Simulation summary

When a surface Ru atom (bonded to H and 9 Ru, and to B of the adsorbate; level with the adsorbate-free surface's top heavy atom; one of 3 alike) beside the adsorbed product of the step BH3 → BH2* + H* on bare Ru(0001) slab (areal coverage of 0.99 per square nanometer) is calculated with RPBE ΔSCF on r²SCAN+rVV10 geometries (remark: its lab check passed, but had no case like this; the product may have lower forms), the Ru 3d5/2 binding energy (referenced to the Fermi level, calibrated to one measured line) is 279.81 eV and the Ru 3d5/2 BE shift from the substrate signal is -0.19 eV.